First-principles data

DFT-LDA run on Zr₂TaSe₆ [R-3], 2D sheet, 1-layer (remark: doubtful: it includes the strain energy of another functional's geometry) finished: formation energy from the elements = -1.07 eV atom⁻¹
MACE-MPA-0 (machine-learned potential) run on USbTe [P4/nmm] finished: formation energy from the elements = -0.56 eV atom⁻¹
HSE06 hybrid DFT run on La₃ScZn₄ [P4/mmm] (remark: doubtful: it includes the strain energy of another functional's geometry) finished: formation energy from the elements = -0.31 eV atom⁻¹
HSE06 hybrid DFT run on Sc₃InBi₂O₄ [Amm2] finished: formation energy from the elements = -2.25 eV atom⁻¹
r2SCAN+rVV10 run on V₂Se₅ [Pmmn] (remark: doubtful: it includes the strain energy of another functional's geometry) finished: formation energy from the elements = -0.41 eV atom⁻¹
r2SCAN+rVV10 run on OsRuAl4 [Pmc21] (remark: doubtful: it includes the strain energy of another functional's geometry) finished: formation energy from the elements = -0.59 eV atom⁻¹
r2SCAN+D3(BJ) run on Sr4As3PF4 [Cm] finished: formation energy from the elements = -2.60 eV atom⁻¹
HSE06 hybrid DFT run on Rb₃TaSe₃Te [Cmc2₁] finished: formation energy from the elements = -1.17 eV atom⁻¹
r2SCAN meta-GGA run on LaScPt₂Zn [I-4m2] finished: formation energy from the elements = -1.08 eV atom⁻¹
DFT-LDA run on Ag₂ZnSiO₄ [I-4] (remark: doubtful: it includes the strain energy of another functional's geometry) finished: formation energy from the elements = -1.64 eV atom⁻¹
r2SCAN+D3(BJ) run on InGa₅Te₃Se₃ [Cm] finished: formation energy from the elements = -0.52 eV atom⁻¹
DFT-LDA run on Cd2SnGeAs4 [I-42m] (remark: doubtful: it includes the strain energy of another functional's geometry) finished: formation energy from the elements = -0.02 eV atom⁻¹
DFT (PBEsol) run on In₂Ga₃Al₃N₈ [R3m] finished: formation energy from the elements = -0.44 eV atom⁻¹
DFT (PBEsol) run on CrMnNi₄ [Amm2] (remark: doubtful) finished: formation energy from the elements = 0.03 eV atom⁻¹
r2SCAN+SOC run on Zr₃Ga₅ [Cmcm] (remark: doubtful: it includes the strain energy of another functional's geometry) finished: formation energy from the elements = -0.68 eV atom⁻¹
PET-OMAD-S (machine-learned potential) run on Ir₆Al₂B [Fm-3m] finished: formation energy from the elements = -0.40 eV atom⁻¹